First-principles data

| Crystal | Space group | System | measured | Method | Remark | Result |
|---|---|---|---|---|---|---|
| Cd₄MgSe₃Te₂ | Cm, #8 | neutral vacant Se site (VSe) (next to 4 Cd), supercell of 30 atoms | - | PBE0@PBE | - | calculated widest gap near the Fermi level 2.757 eV; calculated gap between filled and empty levels 2.757 eV |
| Au(111) | Fm3̄m, #225 | 14.5 Å thick film | work function = 5.33 eV (single crystal, (111) face, recommended from several methods) | PBE+D3(BJ) | - | work function 5.20 eV |
| Li₂NbO₆Ta(112̄0) | R3̄, #148 | 5.2 Å thick film | - | DFT (PBEsol) | - | surface energy 0.94 J/m2 |
| In | - | (001) film, ~7 Å thick, outermost In replaced by Fe | - | DFT (PBE) | doubtful | density of states within about 0.2 eV of the Fermi level 0.839 states/eV per atom |
| Ga₃Zr(100) | I4/mmm, #139 | 7.7 Å thick film | - | DFT (PBE) | doubtful: the cell isn't fully relaxed | work function 4.22 eV |
| MoNbS₈W₂ | P3m1, #156 | - | - | PBE+D3(BJ) | doubtful | density of states within about 0.4 eV of the Fermi level 0.187 states/eV per atom |
| RbCd4As3 | R-3m | (11-20) surface, 8.9 Å film | - | DFT (PBE) | - | ionization energy 3.92 eV |
| Bi₂S₅Sb₂Te | Cm, #8 | - | - | PBE+D3(BJ) | - | mean electron mass 0.61 m_e |
| I₂NbO | P1, #1 | neutral vacant Nb site (VNb), vs. pure elements, 32 atoms/cell | - | rSCAN | doubtful: it includes the strain energy of another functional's geometry | defect formation energy 5.91 eV |
| BiGeS₄Sb | R3m, #160 | - | - | rev-vdW-DF2 | - | volume 23.7 Å³/atom |
| GeN₈Si₂Sn₃ | Pm, #6 | Nb at the Sn position (NbSn) (site 1 of 3), 1 out of 6 | - | DFT (PBE) | - | substitution energy -1.86 eV |
| AuCu3-type In₃Y(111) | Pm3̄m, #221 | 7.9 Å thick film | - | rVV10 | doubtful: it includes the strain energy of another functional's geometry | surface energy 0.83 J/m2 |
| GaInSSe | P3m1, #156 | sheet, 3 ML | - | DFT-LDA | - | mean electron mass 0.17 m_e |
| Mo | Im-3m | (001) surface, 12.6 Å film | Mo (bcc, Im-3m): mean surface energy = 2.2 J/m² | optB88-vdW | doubtful: it includes the strain energy of another functional's geometry | surface energy 3.31 J/m2 |
| Sr2NbTiO6 | P4/mmm | - | - | DFT (PBEsol) | - | lattice constant a 5.593 Å; lattice constant c 3.971 Å; density 5.508 g/cm³; mean distance to the nearest neighbour 2.139 Å; mean distance from Sr to its 12 nearest neighbours 2.800 Å |
| ordered Ge₀.₅Si₀.₅O₂ | P4̄2₁m, #113 | neutral vacant Si site (VSi), supercell of 24 atoms | - | DFT (PBE) | doubtful: the moment doesn't fit the electron count, so bands are partly filled on this k-mesh | net spin moment of the cell 3.656 μB; largest spin moment on one atom 0.486 μB |
| Mo₄S₃Se₂Te₃ | Cm, #8 | - | - | PBE+D3(BJ) | - | lattice constant a 26.51 Å; lattice constant b 3.308 Å; lattice constant c 5.680 Å; β of the conventional cell 98.78 ° |
| CuAl2-type AgIn₂(101) | - | 6.7 Å thick film | - | PW91 | - | density of states within about 0.2 eV of the Fermi level 0.509 states/eV per atom |
| sinoite (N₂OSi₂) | - | neutral vacant Si site (VSi), vs. pure elements, 30 atoms/cell | - | LAK | doubtful: it includes the strain energy of another functional's geometry | defect formation energy 12.81 eV |
| sphalerite-type CdSe(110) | - | 8.6 Å thick film | - | DFT-LDA | doubtful: it includes the strain energy of another functional's geometry | surface energy 0.43 J/m2 |
| Sn2Ge2H | - | sheet, with Cl for the outermost H | - | DFT (PBEsol) | - | mean distance to the nearest neighbour 2.449 Å; height between the outermost atoms 15.85 Å; distance from a replaced site to the nearest atom of the rest of the film 2.332 Å |
| ordered W₀.₈Mo₀.₂(100) | C2/m, #12 | 12.9 Å thick film | - | DFT (PBEsol) | - | work function 4.44 eV |
| GeSiW(100) | I4mm, #107 | 6.6 Å thick film | - | DFT (PBE) | - | work function 4.85 eV |
| BaO₄SrTi(100) | I4mm, #107 | 7.9 Å thick film | - | SevenNet-l3i5 (machine-learned potential) | - | surface energy 0.83 J/m2 |
| L12 AlFe₃ | - | - | AlFe3 (D03, Fm-3m): ordered moment = 1.46 μB (for Fe, Fe1 site) | DFT (PBE) | - | density of states within about 0.4 eV of the Fermi level 0.703 states/eV per atom; spin polarisation near the Fermi level -26.55 %; largest spin moment on one atom 2.288 μB |
| ScInGa2Se6 | P-3m1 | Cl substituting for Se (next to 3 Ga), 1 in 18 | - | DFT (r2SCAN) | - | density of states within about 0.4 eV of the Fermi level 0.337 states/eV per atom |
| Hf2Ti4C3N3 | P1 | Si substituting for C (site 3 of 3), 1 in 6 | - | DFT (r2SCAN) | - | density of states within about 0.4 eV of the Fermi level 0.310 states/eV per atom |
| S₂SnTe₂Ti | P3m1, #156 | P at the S position (PS) (next to 3 Sn), 1 out of 8 | - | DFT-LDA | doubtful: it includes the strain energy of another functional's geometry | substitution energy 1.17 eV |
| ordered CrCl₁.₅Br₁.₅ | - | sheet | - | RPBE+U | - | net moment 0.75 μB/atom |
| hexagonal diamond Si(0001) | P6₃/mmc, #194 | 9.5 Å thick hydrogen-passivated film | - | DFT (PBE) | - | electron affinity 3.74 eV |
| CuAlTe2 | R-3m | - | - | PET-MAD-S 1.6 (machine-learned potential) | - | volume 22.7 Å³/atom |
| MoTa₂W₂(010) | Cm, #8 | 4.5 Å thick film | - | EAM (force field) | - | surface energy 2.27 J/m2 |